Simulation summary

At the r2SCAN+rVV10 level, monoclinic ZrAgCsS3 [P2_1/m] shows a m*_DOS (electrons) of 1.3 m0, an effective density of states in the conduction band at 300 K of 3.7e+19 cm^-3, an energy separation between the two lowest conduction bands of 0.16 eV, an effective mass of holes of 1.1 m0, a hole DOS mass mdh of 2.0 m0 and an effective density of states in the valence band at 300 K of 7e+19 cm^-3.